First-principles data

RbK2SbBr6 in R3, Te substituting for Br (site 2 of 2), 1 in 18 / HISS (remark: doubtful) / calculated widest gap near the Fermi level 1.794 eV
BiCa2Pd2 in C2/c, (010) face, 11.3 Å film / r2SCAN / surface energy 0.77 J/m²
AlO5SrV in C2/c, neutral vanadium antisite on the Sr site, 32-atom cell / GAM / net spin moment of the cell 2.998 μB / largest spin moment on one atom 2.605 μB
Cu3AlTe4 in P-43m, Ga substituting for Al, 1 in 4 / rVV10 / density of states within about 0.4 eV of the Fermi level 0.498 states/eV per atom